Simulation summary

According to optB86b-vdW on r2SCAN geometries, In diffusion by exchange with a vacancy in AlCTa$_2$ (P6$_3$/mmc) (on the Al sublattice, in a pair with one Al vacancy) (remark: not checked against measurements; activation energies built on it missed their lab check) has a migration barrier (within the (001) plane) of 0.65 eV and a top of the highest hop in which the guest moves (above the lowest guest-vacancy pair) of 0.57 eV.

At the RPBE on r2SCAN geometries level, Ta diffusion by exchange with a vacancy in ruthenium monosilicide (Pm$\bar{3}$m) (on the Ru sublattice, in a pair with one Ru vacancy) (remark: not checked against measurements; an upper bound; activation energies built on it missed their lab check) shows a migration barrier (in all three dimensions) of 3.05 eV and a top of the highest hop in which the guest moves (above the lowest guest-vacancy pair) of 2.30 eV.

According to PBEsol on r2SCAN geometries, Os migration by the vacancy mechanism in Ru2Al3 (I4/mmm) (on Al's site, paired with a vacancy of Al) (remark: not checked against measurements; an upper bound; activation energies built on it missed their lab check) has a migration barrier (within the (001) plane) of 1.08 eV, a upper bound on the migration barrier (in all three dimensions) of 2.98 eV and a top of the highest hop in which the guest moves (above the lowest guest-vacancy pair) of 0.78 eV.

At the PBEsol on r2SCAN geometries level, Na diffusion by exchange with a vacancy in trimolybdenum silicide (Pm$\bar{3}$n) (on the Mo sublattice, in a pair with one Mo vacancy) (remark: not checked against measurements; activation energies built on it missed their lab check) shows a migration barrier (along [010]) of 3.56 eV, a upper bound on the migration barrier (in all three dimensions) of 3.80 eV and a top of the highest hop in which the guest moves (above the lowest guest-vacancy pair) of 3.56 eV.

According to GGA-PBEsol, the Nb–vacancy pair moving on the Ta sublattice in bcc tantalum (path: the lowest for long-range travel) has a migration barrier of 0.72 eV.

According to GGA-PBEsol, diffusion of the interstitial Cu along the Σ13 (320)[001] symmetric tilt grain boundary in rock-salt TiN (remark: not checked against measurements; a path might leave an antisite behind; may depend on the cell's width) has a migration barrier (along [2-30]) of 7.03 eV, a migration barrier in the easiest direction minus the bulk's of 1.16 eV and a migration barrier in the easiest direction minus the bulk's, plus the segregation energy of -5.74 eV.

At the optB86b-vdW on r2SCAN geometries level, Ir migration by the vacancy mechanism in HfN (Fm-3m) (on N's site, paired with a vacancy of N) (remark: not checked against measurements; activation energies built on it missed their lab check) shows a migration barrier (in all three dimensions) of 3.31 eV and a top of the highest hop in which the guest moves (above the lowest guest-vacancy pair) of 2.84 eV.

According to r²SCAN, the Mo vacancy on Mo/Si-terminated C11b MoSi2(110) (ideal cut) (remark: this method missed its lab check on pure metals' adatoms; a lower path may exist; uses lower magnetic states in which it wasn't relaxed; this ideal face wouldn't be stable in equilibrium) has a migration barrier (along [-110]) of 2.21 eV and a migration barrier (across [-110]) of 2.43 eV.

According to GGA-PBEsol, diffusion of interstitial Sn in magnesium oxide (path: the lowest for long-range travel, charge +2) (remark: not checked against measurements) has a migration barrier of 1.61 eV, a migration volume (positive if pressure raises the barrier) of 5.1 Å³, a slope of the migration barrier with tensile biaxial strain in the (001) plane (minimum over orientations) of -241 meV/%, a slope of the migration barrier with tensile biaxial strain in the (001) plane (maximum over orientations) of 17 meV/%, a slope of the migration barrier with tensile strain under uniaxial stress along [110] (minimum over orientations) of -169 meV/% and a slope of the migration barrier with tensile strain under uniaxial stress along [110] (maximum over orientations) of 8 meV/%.

According to optB86b-vdW on r2SCAN geometries, Ag migration by the vacancy mechanism in HfB2 (P6/mmm) (on Hf's site, paired with a vacancy of Hf) (remark: not checked against measurements; activation energies built on it missed their lab check) has a migration barrier (within the (001) plane) of 5.01 eV, a upper bound on the migration barrier (in all three dimensions) of 8.94 eV and a top of the highest hop in which the guest moves (above the lowest guest-vacancy pair) of 0.64 eV.

According to r²SCAN, diffusion of interstitial Co in rhodium silicide (Pnma) (lattice parameters b < a < c) (remark: not checked against measurements) has a migration barrier (along [010]) of 1.54 eV, a migration barrier (within the (100) plane) of 2.08 eV, a migration barrier (in all three dimensions) of 2.16 eV and a solution energy at the highest saddle (against bulk Co) of 3.30 eV.

According to r²SCAN, Ca diffusion by exchange with a vacancy in AlOs (Pm$\bar{3}$m) (on the Os sublattice, in a pair with one Os vacancy) (remark: not checked against measurements; an upper bound; activation energies built on it missed their lab check) has a migration barrier (in all three dimensions) of 2.93 eV and a top of the highest hop in which the guest moves (above the lowest guest-vacancy pair) of 0.74 eV.